1. monoclinic SrCa2SnSe4 (No. 10): r2SCAN+rVV10 (remark: without LO-TO splitting) highest optical phonon frequency at Γ 221 cm^-1